{"formula": "monoclinic Cs2GeOSeS", "sg": "C2/m", "xc": "r2SCAN+rVV10 shifted to the HSE06 gap", "direct absorption onset at α = 1 μm⁻¹ [eV]": 3.91, "calculated absorption onset energy minus bandgap [eV]": 0.30, "direct absorption onset at α = 10 μm⁻¹ [eV]": 4.52, "direct optical absorption coefficient α at λ = 589 nm [per μm]": 0.00, "ideal solar cell efficiency for a 0.5 μm thick absorber with direct absorption only [%]": 0.1}
{"formula": "C11H11NO2", "sg": "P21/m", "xc": "r2SCAN+rVV10 shifted to the HSE06 gap", "direct absorption onset at α = 1 μm⁻¹ [eV]": 4.25, "calculated absorption onset energy minus bandgap [eV]": 0.36, "direct absorption onset at α = 10 μm⁻¹ [eV]": 4.35, "direct optical absorption coefficient α at λ = 589 nm [per μm]": 0.00, "ideal solar cell efficiency for a 0.5 μm thick absorber with direct absorption only [%]": 0.0}
{"formula": "triclinic K2InVF6", "sg": "P-1", "xc": "r2SCAN+U shifted to the HSE06 gap", "direct absorption onset at α = 1 μm⁻¹ [eV]": 4.27, "calculated absorption onset energy minus bandgap [eV]": 0.80, "direct absorption onset at α = 10 μm⁻¹ [eV]": 4.46, "direct optical absorption coefficient α at λ = 589 nm [per μm]": 0.00, "ideal solar cell efficiency for a 0.5 μm thick absorber with direct absorption only [%]": 0.3}
{"formula": "K9Sm3Si12O32F2", "sg": "P-1", "xc": "r2SCAN shifted to the HSE06 gap", "remark": "4f levels left out", "direct absorption onset at α = 1 μm⁻¹ [eV]": 6.93, "calculated absorption onset energy minus bandgap [eV]": 0.60, "direct absorption onset at α = 10 μm⁻¹ [eV]": 8.20, "direct optical absorption coefficient α at λ = 589 nm [per μm]": 0.00, "ideal solar cell efficiency for a 0.5 μm thick absorber with direct absorption only [%]": 0.0}